How well do first-principles methods describe MnTiO3 (Pnma)?

Bulk modulus
- calculated, DFT-r2SCAN: 206 GPa
- calculated, r2SCAN+U: 205 GPa
- lab: 227 GPa (perovskite (GdFeO3 type), MnTiO3 III, 298 K, compressibility)